First-principles data

monoclinic silver manganese telluride (AgMnTe2) (space group P21/m) was studied in r2SCAN+rVV10, where its computed energy gap Eg in the insulating spin channel equals 0.81 eV.

Within r2SCAN + SOC, monoclinic Lu2NCl3 (space group C2/m) is found to have a r2SCAN band gap with spin-orbit coupling of 2.32 eV.

orthorhombic chromium fluoride (CrF5) (space group Pbcm) was studied in r2SCAN+U+rVV10, where its incompressibility equals 18 GPa.

Within HSE06 hybrid DFT, BaMg3TiN4 (space group Cm) is found to have a computed E_gap of 3.3 eV.

Within r2SCAN meta-GGA, hexagonal intermetallic FeRh3 (space group P63/mmc) is found to have a mean Fe Bader volume of 9.9 Å3 and a mean Rh Bader volume of 14.7 Å3.

Within r2SCAN+U, triclinic cesium bismuth copper fluoride (CsBiCuF6) (space group P1) is found to have a mean Cs Bader volume of 36.8 Å3, a mean Bi Bader volume of 19.8 Å3, a mean Cu Bader volume of 9.6 Å3 and a mean F Bader volume of 16.2 Å3.

monoclinic cadmium platinum plutonium oxide (Cd2PtPuO6) (space group C2/m) was studied in r2SCAN+U, where its mean Cd Bader volume equals 15.6 Å3, its mean Pt Bader volume equals 19.9 Å3, its mean Pu Bader volume equals 15.1 Å3 and its mean O Bader volume equals 13.0 Å3.

Within r2SCAN shifted to the HSE06 gap, monoclinic lead mercury oxide (PbHg2O4) (space group C2/m) is found to have a refractive index along the b axis at 589 nm of 2.46, an index of refraction at 589 nm almost perpendicular to the ab-plane of 2.55 and a refractive index at 589 nm for light polarized at 9° to a of 2.77.

Within r2SCAN meta-GGA, NbRhZn (space group P-62m) is found to have a shear modulus of elasticity of 61.0 GPa, a modulus of elasticity in tension of 166 GPa, a Poisson's coefficient ν of 0.36, a volumetric mass density of 9.63 g/cm^3, a B of 196 GPa and a universal anisotropy index A^U of 0.25.

orthorhombic intermetallic Lu2Ni2Al (space group Immm) was studied in r2SCAN meta-GGA, where its ε″ (interband, 3 eV) equals 12 and its ε″ (interband, 5 eV) equals 6.1.

tetragonal bismuth oxide (BiO2) (space group I41/amd) was studied in r2SCAN meta-GGA (remark: metallic, and in good metals electrons carry most of the heat), where its B/G equals 6.37, its longitudinal wave speed cL equals 4.27 km s⁻¹, its transverse speed of sound equals 1.54 km s⁻¹, its mean sound velocity vm equals 1.75 km s⁻¹, its θ_Debye equals 201 K and its minimum lattice thermal conductivity equals 0.61 W/m·K.

Bi4CoFe3O8(AsO4)4 (space group P-1) was studied in r2SCAN+U, where its D(EF) with spin-orbit interaction equals 0.13 per eV per atom.

Within r2SCAN meta-GGA, tetragonal intermetallic BaIrZn2In (space group P4/mmm) is found to have a zz component of the Ba electric-field-gradient tensor in its principal axis system of -1.34 ×10²¹ V/m², an EFG asymmetry parameter η at the Ba site of 0.00, a magnitude of the Ba quadrupole coupling constant of 7.64 MHz, a highest Ba NQR frequency of 3.82 MHz, a zz component of the Zn electric-field-gradient tensor in its principal axis system of -15.4 ×10²¹ V/m² and an EFG asymmetry parameter η at the Zn site of 0.07.

Within r2SCAN meta-GGA, monoclinic calcium zirconium sulfide (CaZr4S8) (space group C2/m) is found to have a C11 of 123 GPa, a C12 of 35.5 GPa, a C13 of 18.9 GPa, a C22 of 121 GPa, a C23 of 18.9 GPa and a C33 of 53.3 GPa.

Within r2SCAN meta-GGA, tetragonal barium lanthanum rhodium nitride (BaLaRh2N2) (space group P-4m2) is found to have a mean Bader charge on barium atoms of 1.33 e, a mean Bader charge on lanthanum atoms of 1.74 e, a mean Bader charge on rhodium atoms of -0.20 e and a mean Bader charge on nitrogen atoms of -1.33 e.

Within r2SCAN meta-GGA, Mg2SnO4 (space group Pbam) is found to have a computed minimum direct band gap with spin-orbit coupling of 3.75 eV.

CuIn (space group Cmcm) was studied in r2SCAN meta-GGA, where its zz component of the Cu electric-field-gradient tensor in its principal axis system equals 3.47 ×10²¹ V/m², its EFG asymmetry parameter η at the Cu site equals 0.15, its magnitude of the Cu quadrupole coupling constant equals 18.5 MHz, its highest Cu NQR frequency equals 9.26 MHz, its zz component of the In electric-field-gradient tensor in its principal axis system equals -5.16 ×10²¹ V/m² and its EFG asymmetry parameter η at the In site equals 0.52.

orthorhombic cesium potassium selenide (CsK3Se2) (space group Pmc21) was studied in r2SCAN+rVV10 shifted to the HSE06 gap, where its RI at 589 nm (along a) equals 2.01, its refractive index along the b axis at 589 nm equals 2.02 and its refractive index along the c axis at 589 nm equals 2.02.

triclinic Mn6O5F7 (space group P1) was studied in r2SCAN+U, where its ρλ along the worst axis equals 356 ×10⁻¹⁶ Ω m² and its charge-current spin polarization Pj equals 100 %.

tetragonal silver copper fluoride (AgCuF4) (space group I4/mcm) was studied in r2SCAN+U, where its ρλ along the worst axis equals 38.2 ×10⁻¹⁶ Ω m² and its charge-current spin polarization Pj equals 100 %.

orthorhombic francium antimonide (FrSb) (space group P212121) was studied in r2SCAN+rVV10, where its energy above the hull (EAH) equals 0.0 meV per atom, its volumetric mass density equals 5.91 g/cm^3 and its energy of formation including the spin-orbit interaction equals -0.565 eV/atom.

rhombohedral barium iridium fluoride (BaIrF6) (space group R-3) was studied in r2SCAN meta-GGA, where its saturation magnetization equals 0.10 T.

Within r2SCAN meta-GGA, Sc6HfZr2 (space group C2/m) is found to have a magnetic moment per atom of 0.3 μB/atom.

tetragonal intermetallic HfNbZn6 (space group P4/mmm) was studied in r2SCAN meta-GGA, where its heat of formation equals -0.2 eV/atom.